Computed values

With r2SCAN meta-GGA, we obtain for Mg3Pd2In9 (Immm) an unscreened plasma energy of the conduction electrons of 5.40 eV, a smallest principal value of unscreened ħω_p of 5.03 eV, a first (lowest) plasmon energy of 11.77 eV, a plasmonic quality factor −ε1/ε2 at 633 nm of 0.72, a solar absorptivity of the opaque material of 25 % and a T_vis of a 10 nm film of 16 %.
Calculations on Fe2CoAl (P4mm) with r2SCAN meta-GGA yield a N(EF) of 0.69 per eV per atom.
With r2SCAN meta-GGA, we obtain for the 57Fe Mössbauer spectrum of Fe2BeP (Fm-3m) a Fe isomer shift relative to α-Fe of 0.20 mm/s and a nuclear quadrupole splitting of Fe of 0.00 mm/s.
Calculations on CsNaMnCl6 (P312) with r2SCAN+U+rVV10 yield a spin splitting between the valence band edges of 0.01 eV and an E_CBM(opposite spin) − E_CBM of 1.75 eV.
Calculations on C8H7NdO9 (P-1) with HSE06 hybrid DFT (remark: 4f levels left out) yield a calculated electronic band gap of 6.06 eV.
Calculations on LaY2Ir7Cu2 (R-3m) with r2SCAN meta-GGA yield a mean Bader atomic volume of lanthanum of 19.6 Å3, a mean Bader atomic volume of yttrium of 13.8 Å3, a mean Bader atomic volume of iridium of 19.5 Å3 and a mean Bader atomic volume of copper of 11.9 Å3.
With r2SCAN+rVV10, we obtain for CsUTiSe5 (Pmma) a m(U) of 1.95 μB and a m(Ti) of 0.15 μB.
With r2SCAN meta-GGA, we obtain for NaCaSiO3(OH) (P21) a main component Vzz of the EFG tensor at Si of 3.26 ×10²¹ V/m² and a η of the EFG at Si of 0.33.
Calculations on SrHAsO4·H2O (Pbca) with r2SCAN shifted to the HSE06 gap yield a RI (long-wavelength limit) of 1.64, a high-frequency relative permittivity of 2.69, a refractive index n (λ = 589 nm) of 1.65, a static electronic birefringence of 0.013, a refractive-index anisotropy at 589 nm of 0.014 and an Abbe number (νd) of 62.
Calculations on MgPuS2 (P-3m1) with r2SCAN meta-GGA yield a N_6d(EF) of Pu in states/(eV·Pu atom) of 0.017, a N_5f(EF) of Pu in states/(eV·Pu atom) of 0.36 and a N_3p(EF) of S in states/(eV·S atom) of 0.009.
With r2SCAN meta-GGA, we obtain for Chevrel-phase Mo3Te4 a K0 of 37 GPa.
Calculations on Y6BiO12 (R-3) with r2SCAN meta-GGA yield an yttrium 4d occupation number per atom of 1.2, a DOS-weighted average of E − E_VBM over occupied Y 4d states of -2.15 eV, a bismuth 6s occupation number per atom of 1.0, a DOS-weighted average of E − E_VBM over occupied Bi 6s states of -8.37 eV, a bismuth 6p occupation number per atom of 1.1 and a DOS-weighted average of E − E_VBM over occupied Bi 6p states of -3.86 eV.
Calculations on CsGa(SeO4)2 (C2/m) with r2SCAN meta-GGA yield a shortest Se–O bond length of 1.61 angstrom, a shortest Ga–O bond length of 1.94 angstrom and a shortest Cs–O bond length of 3.12 angstrom.
With r2SCAN meta-GGA, we obtain for Ta2MoSi6 (C222) a real part of the dielectric constant at a wavelength of 633 nm of 24 and an absorptive part ε2 of the complex permittivity for 633 nm light of 21.
Calculations on Ni6RhZn (P4/mmm) with r2SCAN meta-GGA yield an imaginary part of the interband dielectric function at 3 eV of 12 and an imaginary part of the interband dielectric function at 5 eV of 5.1.
With r2SCAN meta-GGA, we obtain for ordered inverse spinel magnesium orthotitanate an electron eff. mass (ab plane) of 11 m_0 and an electron effective mass along c of 2.7 m_0.